phonons alone in r2SCAN, at 300 K gives VTiP (#62) a mean free path of electrons at 300 K of 7.1 nm and a phonon-limited resistivity at 300 K of 34.00 μΩ cm.

phonons alone in PBEsol, at 300 K predicts that RhNi2Ca2 (#71) has a mean free path of electrons at 300 K of 17.4 nm.

the Boltzmann equation for a metal (on r2SCAN's electron-phonon coupling, with PBEsol's spin-orbit correction) predicts that CdPtSr (#62) has a mean free path of electrons at 300 K of 13.2 nm, a phonon-limited resistivity at 300 K in r2SCAN, with any correction for spin-orbit coupling of 18.12 μΩ cm, a resistivity at 300 K of a square wire 8 nm wide in r2SCAN, with any correction for spin-orbit coupling of 27.0 μΩ cm, a Drude lifetime of the electrons at 300 K in r2SCAN, with any correction for spin-orbit coupling of 19.6 fs, a ratio of the highest to the lowest resistivity by direction in r2SCAN, with any correction for spin-orbit coupling of 1.32 and a phonon-limited resistivity at 300 K along the best direction in r2SCAN, with any correction for spin-orbit coupling of 15.21 μΩ cm.

phonons alone in PBEsol, at 300 K gives Al4NiSr (#51) a mean free path of electrons at 300 K of 12.1 nm.